Computed values

## orthorhombic BaNd2O4 (#62)
DFT-HSE06 results
remark: 4f levels left out
theoretical direct gap Eg^dir: 4.54 eV
theoretical SOC-corrected band gap: 4.53 eV

## monoclinic Mn24SnSi7O32F16 (#8)
r2SCAN+U results
mean atomic volume: 12 A^3/atom

## hexagonal InAlO3 (#194)
DFT-HSE06 results
theoretical direct gap Eg^dir: 4.44 eV
calculated density: 5.83 g/cm³
formation energy ΔEcp relative to the most competing phases: 36 meV atom⁻¹

## monoclinic Sc16Co24Ir7Pd(2 0 -1) surface (#12)
DFT-r2SCAN results
γ_surf: 1.9 J/m2

## trigonal CrNi3Sb4(10-14) surface (#164)
DFT-r2SCAN results
γ_surf: 0.9 J/m2

## hexagonal CrCoAs(11-21) surface (#189)
RPBE results
remark: on the CoAs side of (11−21), next to Co and Cr
RPBE energy of H2O fragments coadsorbed on neighboring sites: -1.65 eV

## tetragonal Zr4IrCu (#97)
DFT-r2SCAN results
shear modulus of elasticity: 28 GPa
Young's modulus of elasticity: 78 GPa

## tetragonal Tl2BiAs (#122)
r2SCAN+rVV10 results
mean atomic volume: 35 A^3/atom

## rhombohedral IrPt (#166)
DFT-r2SCAN results
shear modulus of elasticity: 140 GPa
Young's modulus of elasticity: 367 GPa

## Cd31MnO16Te16 (C2)
DFT-r2SCAN results
remark: the magnetic order is undecided
magnetization M: 0.1 μ_B/atom

## MnPd3Cu4 (Immm)
DFT-r2SCAN results
shear modulus of elasticity: 58 GPa
Young's modulus of elasticity: 154 GPa

## tetragonal ScZr2Si2(1 0 1) surface (#127)
r2SCAN+rVV10 results
γ_surf: 2.3 J/m2

## orthorhombic La3AuSi3 (#44)
DFT-PBEsol results
B0: 76 GPa

## tetragonal AgCuGa2Se4 (#82)
DFT-r2SCAN results
magnetization M: 0.0 μ_B/atom

## orthorhombic Mg2VN3 (#36)
DFT-r2SCAN results
mean atomic volume: 12 A^3/atom

## cubic Ni21Ga2B6 (#225)
DFT-r2SCAN results
lowest energy change on exchanging the positions of two dissimilar atoms: 0.92 eV

## monoclinic Ag2PbHgTe3S (#8)
r2SCAN+rVV10 results
magnetization M: 0.0 μ_B/atom

## FeB-type hafnium monosilicide
DFT-r2SCAN results
Wulff shape elongation: 1.18
Wulff shape flatness: 1.04
Wulff area ratio A_{hkl}/A_total for the dominant form: 38 %
Wulff-shape surface energy Σγ_hkl A_hkl/ΣA_hkl: 1.812 J/m2
nanoparticle formation energy (size 5 nm): -0.608 eV/atom
sphericity (Wulff construction): 0.92

## Zr6Sn2O (P4/mnc), (100) surface
DFT-r2SCAN results
γ_surf: 1.6 J/m2

## orthorhombic Ba3CrO6 (#36)
DFT-r2SCAN results
ε(0): 11

## AgZnGaS3 (I-42d)
HSE06+D3 results
formation energy: -0.7 eV/atom

## tetragonal Ag2CdSiS4 (#121)
DFT-r2SCAN results
lowest energy change on exchanging the positions of two dissimilar atoms: 0.23 eV

## eta-Mo4Co2C
DFT-r2SCAN results
calculated density: 9.60 g/cm³
formation energy ΔEcp relative to the most competing phases: 47 meV atom⁻¹
cohesion energy: 5.67 eV/atom
DOS at EF: 0.52 per eV per atom

## hexagonal Pd7B3(21-30) surface (#186)
RPBE results
γ_surf: 1.2 J/m2